Calculated properties

YSc2S3 (P-3m1), (10-10) surface, 9.6 Å film by HSE06 -> work function Φ 3.67 eV
(101̄0) Mo₂CoNi₂Si₄ surface (P3̄m1, trigonal), film 13.0 angstroms in thickness by HSE06 -> work function Φ 4.73 eV